Simulation summary

HfAg3C in Pm-3m
functional: MACE-MPA-0 (machine-learned potential)
volume: 16.8 Å³/atom